Calculated properties

Formula  Symmetry  Theory  Longitudinal wave speed c$_{L}$ in a polycrystal [km/s]  Speed of sound (shear waves, polycrystal) [km/s]  Debye temperature from elastic wave velocities [K]  expt.
Co-Pt-Ni compound Co$_{2}$Pt$_{6}$Ni  Fmmm, no. 69  PBEsol  4.777  2.493  347.4  -
Ni-Cu compound NiCu$_{3}$  R-3m, no. 166  SevenNet-l3i5 (machine-learned potential)  4.954  2.370  350.8  -
FeRu2B3  R32  HSE06  8.341  4.837  761.0  -
K$_{2}$Rh$_{2}$SeS$_{3}$  Cm, no. 8  PBEsol  4.958  2.747  333.4  -
Co-Ag-Cu compound CoAg$_{2}$Cu  R3m, no. 160  PBEsol  4.586  2.199  305.8  -
Al$_{4}$GaInP$_{2}$Sb$_{4}$  Cm, #8  r2SCAN  5.024  2.875  317.2  -
Sr$_{2}$Ca$_{2}$SiGe  Imma, no. 74  optPBE-vdW  4.340  2.501  261.8  -
CrMnIrSi (chromium manganese iridium silicide)  F-43m, no. 216  SevenNet-0 (machine-learned potential)  5.459  2.226  320.8  -
Ta-Ti-V-Fe compound Ta$_{4}$TiV$_{3}$Fe$_{4}$  P2/m, no. 10  PBEsol  5.497  2.723  381.0  -
B1 scandium mononitride  -  r2SCAN  10.13  6.280  914.2  Debye temperature = 721 K
Ta-Mo-W-Al compound TaMo$_{3}$W$_{2}$Al$_{2}$  I4mm, no. 107  HSE06  5.588  2.866  381.8  -
ScAl$_{2}$In$_{3}$N$_{6}$ (scandium aluminum indium nitride)  P31m, no. 157  PBEsol  6.695  3.451  483.4  -